compound & functional & remark & minimum adatom–W distance at the TS of the lowest-barrier hop [Å] & elevation above the unadsorbed surface's outermost atom at the activated state of the easiest hop [Å] & Bader charge in the transition state (TS) of the easiest hop [e] & magnitude of the adatom's Hirshfeld spin moment at the transition state of the lowest-barrier hop [μB] \\
\hline
a single Cr adatom on W(110) & r2SCAN+rVV10 & functionals disagree on its spin & 2.61 & 2.18 & 0.37 & 4.22 \\